Computed values

DD-PBE0 on HSE06 geometries run on monoclinic HfO2 in P21/c, pair made of substitutional Ca on the Hf site and substitutional W on the Hf site, charge -2, spin 1, about C1 symmetry, nucleus: Hf with 7 O at 2.05 to 2.23 Å, 3.41 Å from the atom with the most spin (remark: hardly checked against measurements for such a metal; the isotropic part lacks core polarization) finished: isotropic component of the ¹⁷⁷Hf hyperfine tensor = 4.91 MHz, axial part (A∥ − A_iso)/2 of the ¹⁷⁷Hf hyperfine tensor = 0.16 MHz
DD-PBE0 on HSE06 geometries run on monoclinic ZrO2 in P21/c, pair made of substitutional Hf on the Zr site and substitutional N on the O site, charge 0, spin 1/2, on the O site with 3 Zr at a mean 2.09 Å, about C1 symmetry, nucleus: Hf with 6 O at 2.04 to 2.24 Å and 1 N at 2.11 Å, part of the defect, 2.11 Å from the atom with the most spin (remark: this charge is never the stable one; the isotropic part lacks core polarization) finished: isotropic component of the ¹⁷⁷Hf hyperfine tensor = -23.2 MHz, axial part (A∥ − A_iso)/2 of the ¹⁷⁷Hf hyperfine tensor = -0.83 MHz
r²SCAN on HSE06 geometries run on HfSiO4 in I41/amd, B on Si's site next to N on O's site, charge +3, spin 1/2, about C1 symmetry, nucleus: Hf with 8 O at 2.00 to 2.43 Å, 3.32 Å from the atom with the most spin (remark: the isotropic part lacks core polarization) finished: isotropic component of the ¹⁷⁷Hf hyperfine tensor = 21.3 MHz, axial part (A∥ − A_iso)/2 of the ¹⁷⁷Hf hyperfine tensor = 2.78 MHz
hybrid DFT (HSE06) run on HfZrO4 in Pc, pair made of substitutional N on the O site and substitutional Sr on the Hf site, polar orthorhombic phase, Hf and Zr in alternate (001) planes, charge 0, spin 1/2, on the O site with 2 Hf and 1 Zr at a mean 2.11 Å, about C1 symmetry, nucleus: Hf with 7 O at 2.03 to 2.37 Å, 3.0 Å from the atom with the most spin (remark: the isotropic part lacks core polarization) finished: isotropic component of the ¹⁷⁷Hf hyperfine tensor = 10.1 MHz, axial part (A∥ − A_iso)/2 of the ¹⁷⁷Hf hyperfine tensor = 1.59 MHz